First-principles data

Formula, Symmetry, Case, Functional, Remark, Result
periclase (MgO), -, "Hᵢ-Hᵢ associate, charge +1, spin 1/2, about D2h symmetry, nucleus: O with 6 Mg at 2.09 to 2.11 Å, 2.75 Å from the atom with the most spin, mean of 2 alike", HSE06, this charge is never the stable one, p-orbital spin population in the atom's PAW sphere 0.007 electrons
rutile GeO₂, -, "N_O center, charge +2, spin 1/2, about C1 symmetry, nucleus: O with 3 Ge at 1.89 to 1.92 Å, 2.34 Å from the atom with the most spin", DD-PBE0 on HSE06 geometries, this charge is never the stable one, ¹⁷O hyperfine coupling (Axx + Ayy + Azz)/3 -11.8 MHz; ¹⁷O anisotropic HFCC A_aniso (A∥ = A_iso + 2A_aniso) -14.8 MHz; quadrupolar coupling constant χ of oxygen-17 7.47 MHz; spin density integrated over the atom's Voronoi cell 0.078 electrons
"reaction in water in which HF, acting with HCl, cleaves the Si–O bond of a Si(OSiH₃)₂(OH)-OSiH₃ cluster used to model SiO₂", -, "1 M pre-complexed etchant, +3 explicit H2O, associative route, alternative to the lowest route found", PBE0-D3(BJ)/SMD//B3LYP-D4, this method missed its lab check; a structure keeps a stray imaginary mode, Δ‡G at 25 °C (greatest increase from the reactants or any preceding local minimum) 70.1 kJ mol⁻¹
reaction MoO2I2(g) + 2 H2(g) → Mo(s) + I2(g) + 2 H2O(g), -, -, ωB97M-V with measured sublimation enthalpies, this method missed its lab check, reaction enthalpy ΔH at T = 298 K -1.05 eV
the reaction MoO(NH)(OH)* → MoO(OH)* + NH* on Mo/N-terminated β-Mo2N(001), -, -, r2SCAN+rVV10//rev-vdW-DF2, this method puts whole depositions too far uphill, reaction energy for separately adsorbed reactants and products -0.42 eV
the reactant complex of the gas-phase ligand exchange Rh(cod)Cp + AlH3 → RhH(cod) + AlH2Cp, -, "singlet; cod: 1,5-cyclooctadiene", PW6B95-D3(BJ)//ωB97X-D3(BJ), not checked against measurements, "H(298 K) − ΣH(free reactants, 298 K) -61.9 kJ mol⁻¹"
V₄P₃, Cmcm, -, rev-vdW-DF2, -, V/N 13 Å³ per atom
wurtzite AlN with Ga on 12.5% of the cation sites and Y on 12.5% of the cation sites, -, "stress-free, one quasi-random Al36Ga6Y6N48 cell", HSE06, not checked against measurements, a-axis length 3.203 Å; c lattice parameter 5.083 Å
manganese on the Ru sublattice at the Σ3 (111)[11̄0] symmetric tilt grain boundary in RuAl with the CsCl structure, -, solute coverage 6.49 atoms/nm², r2SCAN + Landauer transport, this method missed its lab check on pure metals' clean boundaries; the functionals differ widely on the added resistance; what a magnetic solute adds depends strongly on the functional; may not be converged, spin-up resistance-area product 2.19 fΩ m²; AR_↓ 12.5 fΩ m²
Cu2O(100) with 5.6 bridging OH per nm² (a model of copper's native oxide), -, "tetrakis(dimethylamido)hafnium adsorbed on a full inhibitor layer of bis(dimethylamino)dimethylsilane (bound by SiMe2(NMe2)2 + H* → SiC4H12N* + C2H7N; 1.4 per nm²), 1.43 nm² cell", transition-state theory on optB88-vdW//r2SCAN+rVV10, not checked against measurements; with estimated vibrations, "Ea(molecular desorption, 250 °C) in the Arrhenius rate law 1.02 eV; 150 °C rate constant for desorption as the intact molecule, as log10(k/s⁻¹) 7.0; 250 °C rate constant for desorption as the intact molecule, as log10(k/s⁻¹) 9.3; 350 °C rate constant for desorption as the intact molecule, as log10(k/s⁻¹) 10.9"
surface reaction SiCl₃OH(a) → SiCl₂OH(a) + Cl(a) on the Si termination of hexagonal MoSi₂(101̄1), -, -, optB88-vdW//rev-vdW-DF2, not checked against measurements, reaction energy for separately adsorbed reactants and products -0.99 eV
cobalt at the coincidence-lattice interface of iridium (111) with the titanium-terminated (111) face of TiN, -, "1 solute per 1.02 nm², 16:13 surface unit cell match, twist angle 13.9°, TiN strain 0.8% and 0.8%", RPBE, "the same calculation in r2SCAN missed its lab check; an idealized interface, with no sites tried inside the TiN; the conductor would break within itself first", "Rice-Wang change in cleavage work per impurity atom (negative when embrittling), impurity left on the Ir side of the cleaved interface -0.09 eV"
H-covered Ge(001)-2×1, -, "reaction H(g) + H* → H2(g) (abstraction by a radical) at a surface Ge atom, 2.56 nm² cell", r2SCAN+rVV10, -, difference in zero-point energy between the separated products and the separated reactants (products minus reactants) 0.07 eV
atomic sulfur on the bare Ru(0001) surface, -, 0.99 adsorbates per nm², rev-vdW-DF2, the same calculation in r2SCAN+rVV10 missed its lab check, adsorption energy E_ads (negative = exothermic) -5.90 eV
amorphous HfO2, -, "reaction Hf-O + HCl → Hf-Cl + H-O of one molecule with one Hf-O bond, at one 2.12 Å bond picked as typical, with the attacked Hf bonded to 6 O, and the leaving O to 4 Hf at angles of 89°, 102° and 137° to the bond, in the product", r2SCAN+rVV10, a learned potential made the glass; other bonds change too; the molecule falls apart with no barrier, distance between the attacked Hf and the leaving O 3.00 Å; d(Hf–Cl) between the attacked atom and the Cl from the molecule 2.42 Å; distance between the Cl of the molecule and the transferred H 2.66 Å; distance of the transferred hydrogen atom from the leaving oxygen atom 1.02 Å
amorphous-phase Rh₈₀N₂₀, -, liquid-quenched, GGA-PBEsol, some light atoms bonded to each other; a learned potential made the glass, DOS at the Fermi level 1.2 states/(eV atom)